Benchmark for hcp Ni

Lattice constant a: measured: 2.5 Å (hexagonal, condensed from nickel vapour) | calculated: DFT (PBE) 2.483 Å; DFT (PBEsol) 2.445 Å; DFT-LDA 2.419 Å; r2SCAN meta-GGA 2.443 Å
Lattice constant c: measured: 4.048 Å (hcp, 298 K); 4.09 Å (hexagonal, condensed from nickel vapour) | calculated: DFT (PBEsol) 4.019 Å; DFT-LDA 3.975 Å; DFT (PBE) 4.087 Å; r2SCAN meta-GGA 4.076 Å